Simulation summary

We ran DFT (r2SCAN) on amorphous Ru₇₂B₂₈ with one added K atom (largest interstitial voids as initial sites, relaxed, arithmetic mean over sites) (remark: not checked against measurements; a learned potential made the glass) and found that its dissolution energy relative to bulk K is 4.53 eV.